crystal & case & functional & remark & result \\
\hline
Ru (0001), bare & reaction HfCpCl3 → Hf(C5H5)Cl2* + Cl* (HfCpCl3 = trichloro(cyclopentadienyl)hafnium) at a full inhibitor layer of aniline (bound by aniline → C6H6N* + ½ H2; 1.9 per nm²), less one molecule per cell,, 1.57 nm² surface unit cell & r2SCAN+rVV10 & an unconfirmed saddle & reacting Hf···Cl separation at the transition state 2.83 angstrom; reacting Cl···Ru separation at the transition state 2.41 angstrom \\
W (110), bare & reaction HfCl4 → HfCl3* + Cl* at a full inhibitor layer of diethyl disulfide (bound by Et2S2 → 2 C2H5S*; 2.7 per nm²), less one molecule per cell,, 1.48 nm² surface unit cell & r2SCAN+rVV10 & the inhibitors move aside, over an unknown barrier & reacting Hf···Cl separation at the transition state 3.14 angstrom; reacting Cl···W separation at the transition state 3.21 angstrom \\